Calculated properties

crystal  space group  system  method  remark  result  expt.
HgAl$_2$Sb$_2$O$_7$  R32  -  r2SCAN, harmonic  -  lowest Γ-point optical phonon frequency (r2SCAN, negative if imaginary) 35 1/cm; highest Γ-point phonon frequency without LO-TO splitting (r2SCAN) 955 1/cm; DFT (r2SCAN) frequency of the lowest-lying period-doubling lattice mode (imaginary taken as negative) -27 1/cm; phonon ω$_{min}$ (r2SCAN, negative if imaginary, else 0) -27 1/cm; upper limit of the r2SCAN phonon spectrum 985 1/cm  -
intermetallic Fe$_2$MnAl  I4/mmm  (100) face  r²SCAN  -  work function φ 4.16 eV  -
OsAsP  P2/m  -  r²SCAN  -  shear modulus μ 150 GPa; tensile modulus 359 GPa  -
potassium selenide K$_2$Se$_2$  P$\bar{6}$2m  -  diffusion Monte Carlo on cohesion (with LDA's fixed nodes)  -  diffusion Monte Carlo cohesive energy 2.84 eV atom⁻¹  -
Fe3Ni  P4/mmm  -  r²SCAN  -  E$_{form}$ -0.04 eV atom⁻¹  -
holmium iron oxide HoFeO$_3$  Pnma  -  r²SCAN  4f moments left out  magnetic moment 0.00 μ_B/atom  saturation moment per atom = 0.0082 μB (orthoferrite, in a saturating field, weak ferromagnetic moment of canted antiferromagnet)
Cd4TeSe3  Pmm2  (001) surface  r2SCAN+rVV10  -  surface energy per unit area 0.54 J/m^2  -
Ca$_3$NBr$_3$  P2$_1$/m  -  HSE06  -  calculated energy band gap 3.74 eV  -